Task: estimate the DFT-LDA result for Ba3F9Li2Na (P6_3/mmc) (compare: mixture).
Answer: theoretical LDA band gap 6.86 eV